First-principles data

reaction Mo(CH2CHCH2)Cp(CO)2* → Mo(CH2CHCH)Cp(CO)2* + H* on Mo(110) precovered with 4.6 H per nm², 1.75 nm² of surface per periodic cell by harmonic transition-state theory on r2SCAN+rVV10//rev-vdW-DF2 (remark: the same calculation in rev-vdW-DF2 missed its lab check on clean surfaces' barriers; may be too fast, as any rise to the separated fragments isn't counted) => log10 of the reactive sticking probability at 300 °C, assuming no blocking by the layer 0.0